Simulation summary

We ran DFT (PBEsol) on the (111) surface of beta-MgPd3 (Pm-3m) (6.8 Å film) and found that its surface formation energy is 1.52 J/m^2.

When F1 N1 Sr1 Zn1 (P4/nmm, #129) is calculated with DFT (PBEsol), the enthalpy of formation is -1.61 eV per atom.

When substitutional La on the Ta site in S4 Ta1 W1 (P-6m2, #187) (1/4 substitution) is calculated with r2SCAN+D3(BJ), the unit cell dimension a is 3.335 angstrom, the unit-cell edge length c is 12.32 angstrom, the average nearest-neighbor distance at the 6-coordinate dopant site is 2.680 angstrom and the change in average atomic volume is 5.859 %.

When La1 Li1 P2 Sn1 (Pmmm, #47) is calculated with revPBE, the DOS within ~0.4 eV of EF is 0.313 states/eV per atom.

We ran r2SCAN meta-GGA on substitutional P on the C site (next to 2 Hf and 4 Ta) in C2 Hf1 Ta1 (P4/mmm, #123) (1/16 substitution) and found that its DOS within ~0.4 eV of EF is 0.228 states/eV per atom.

When the (11-20) surface of CdZnTe2 (P3m1) (6.6 Å film) is calculated with PBE+D4 (remark: doubtful: it includes the strain energy of another functional's geometry), the surface formation energy is 0.36 J/m^2.

When the (1 1 0) surface plane of B1 CdTe (6.4 Å thick film) is calculated with MACE-MPA-0 (machine-learned potential), the surface formation energy is 0.34 J/m^2.

When a neutral Se antisite on the Te site (next to 3 In) in Ga1 In3 Se2 Te2 (P3m1, #156) (32-atom cell, chemical potentials of the pure elements) is calculated with SevenNet-l3i5+D3(BJ) (machine-learned potential), the E_form is -0.53 eV.

We ran DFT (PBE) on CrN (P-6m2) and found that its DOS within ~0.2 eV of EF is 0.672 states/eV per atom and its ⟨vF⟩ is 3.447 10⁵ m/s.

When Ba1 O6 Ru1 Sn1 Sr1 (I-4, #82) is calculated with SevenNet-0 (machine-learned potential), the enthalpy of formation is -1.96 eV per atom.

When the (1 1 0) surface plane of CsCl-type LiPd (6.2 Å thick film) is calculated with DFT (PBE), the DOS within ~0.2 eV of EF is 0.400 states/eV per atom.

We ran r2SCAN meta-GGA on a neutral Cl monovacancy in Ag1 C1 Cd2 Cl1 (Pm, #6) (30-atom cell, chemical potentials of the pure elements) (remark: doubtful: it includes the strain energy of another functional's geometry) and found that its E_form is 2.58 eV.

When the (1 1 0) surface plane of Ag1 Mg1 (Pm-3m, #221) (11.4 Å thick film) is calculated with DFT (PBE), the WF is 4.03 eV.

When substitutional Sn on the As site (next to 1 As, 2 Ni and 1 Pt) in As4 Ni1 Pt1 (P21/c, #14) (1/16 substitution) is calculated with DFT (PBEsol), the ΔE_sub is 0.51 eV.

We ran DFT (PBE) on the (11-20) surface plane of Co2 Ni2 Pt1 (R3m, #160) (7.7 Å thick film) and found that its WF is 4.24 eV.

We ran DFT (PBEsol) on a neutral Ge antisite on the Si site (site 2 of 2) in Ge3 Si1 (P3m1, #156) (32-atom simulation cell) and found that its mean radial displacement of the defect's first coordination shell (positive outward) is 0.034 angstrom and its maximum host-atom displacement is 0.041 angstrom.